C6SnTh2 in P-3m1 | r2SCAN | density 7.76 g/cm3 | energy relative to competing phases 162 meV atom⁻¹ | cohesive energy 6.89 eV atom⁻¹ | N(E_F) 0.31 per eV per atom
H2S2Y3 in R-3m | r2SCAN | lowest Drude plasma frequency in any crystal direction 3.82 eV | largest principal plasma frequency 5.45 eV | rms Fermi velocity 6.62 10⁵ m/s | ρλ product 17.9 10⁻¹⁶ Ω m² | (ρλ)_min (best transport axis) 12.1 10⁻¹⁶ Ω m² | ρ_0λ along the worst transport axis 23.6 10⁻¹⁶ Ω m²
AuBiNa2 in Cmcm, temperature: 600, doping: 19 | a constant relaxation time in r2SCAN with spin-orbit coupling | Seebeck coefficient at 600 K and an electron concentration of 10¹⁹ cm⁻³ in the constant relaxation time approximation -257 uV/K | thermoelectric power from the band structure alone for 10¹⁹ holes/cm³ at 600 K 302 uV/K
ClInS in R3m | r2SCAN, averaged at 300 K | ⟨m_h*⟩ 1.45 m_0
Y2Cu2In in P4/mbm | r2SCAN | average volume per atom 21 A^3/atom
LuRhC2 in Amm2 | r2SCAN+rVV10 | average volume per atom 13 A^3/atom
BeClI in P4_2/nmc, carriers: holes | PBEsol, with HSE06's band energies | hole mobility μ_h along the most favorable axis, calculated with full matrix elements 19 cm2/V·s | hole mobility perpendicular to the c axis in a tetragonal, trigonal or hexagonal crystal 19 cm2/V·s | hole mobility μ_h along the tetragonal, trigonal or hexagonal c axis 0 cm2/V·s | p-type weighted mobility μ_p(m_d*/m_0)^(3/2) 94 cm2/V·s | momentum scattering time of holes 8 fs | p-type Seebeck coefficient magnitude predicted by that model for 10¹⁸ carriers/cm³ 590 uV/K
B2BaSe6 in Cmce | r2SCAN+rVV10 | density 4.71 g/cm3 | energy relative to competing phases 6 meV atom⁻¹ | cohesive energy 4.14 eV atom⁻¹
Ge2As in R-3m | HSE06 | theoretical E_gap 0.0 eV
potassium hexafluorovanadate(V) in R-3 | r2SCAN | average volume per atom 14 A^3/atom
Li2NiF4 in I4/mmm, compare: mixture | LDA | LDA equilibrium volume 8.97 A^3/atom | formation energy in the local density approximation -2.540 eV atom⁻¹ | highest LDA on-site magnetic moment 1.43 μ_B
IrO6Pr2Sc in P2_1/c | HSE06 (remark: 4f levels left out) | theoretical E_gap 3.6 eV
WOBr3 in Immm | r2SCAN (remark: without LO-TO splitting) | maximum zone-center phonon frequency (no LO-TO splitting) 449 cm-1
BiMgNa in Cmc2_1 | a learned potential, on a structure that the potential relaxed and DFT didn't | mean atomic volume of the structure optimised with a machine-learned potential and not with DFT 27.21 A^3/atom | E_f (MLIP energy and geometry, not DFT-relaxed) -0.461 eV atom⁻¹ | MLIP energy above competing phases (MLIP-relaxed structure, no DFT relaxation) 44 meV atom⁻¹
As2MoTe2 in P3m1 | r2SCAN+D4 | density 6.38 g/cm3 | energy relative to competing phases 6 meV atom⁻¹
AgBr6K2P in Fm-3m | r2SCAN+rVV10 | electron DOS mass 0.64 m_0 | lightest principal electron mass 0.26 m_0 | maximum directional electron effective mass 0.26 m_0 | CB to CB+1 separation ΔE at the CBM k-point 2.72 eV | hole density-of-states effective mass 0.89 m_0 | m_h* along the lightest direction 0.32 m_0
N2ScZr in R-3m | r2SCAN | heat of formation -2.1 eV atom⁻¹
In3Se4 in P-3m1 | r2SCAN+rVV10 | theoretical E_gap 0.0 eV; vs lab value: In3Se4 (phase not stated): optical gap = 0.55 eV (approximate, self-doped n-type)
InTe in Fm-3m | r2SCAN | density 6.66 g/cm3 | cohesive energy 2.72 eV atom⁻¹ | N(E_F) 0.46 per eV per atom; vs lab value: InTe (tetragonal, I4/mcm): density = 6.29 g/cm³
H2Pd2Pt in R3m | PBEsol | average volume per atom 10 A^3/atom
chalcopyrite cadmium silicon diarsenide in I-42d | r2SCAN | high-frequency dielectric constant 11.32; vs lab value: electronic permittivity = 11.6 (in the basal plane)
defect chalcopyrite cadmium indium telluride | an optimally tuned hybrid (PBE-based, with a spin-orbit correction) | offset of the lowest direct gap above the band gap, calculated with the optimally tuned hybrid 0.00 eV
GaOs2V in Fm-3m | PBEsol | phonon-limited resistivity along the most conductive direction at room temperature 25.41 μΩ cm | ratio of the largest to the smallest principal resistivity 1.00 | electron-phonon resistivity at 77 K in the Ziman approximation 3.86 μΩ cm | phonon-limited TCR at room temperature 0.36 % per K | Drude transport lifetime τ_tr at room temperature 16.9 fs | ħω_p (PBEsol) 3.38 eV
lithium azide in C2/m | r2SCAN+rVV10 | density 1.95 g/cm3 | energy relative to competing phases 51 meV atom⁻¹ | cohesive energy 4.22 eV atom⁻¹; vs lab value: density = 1.83 g/cm³ (monoclinic)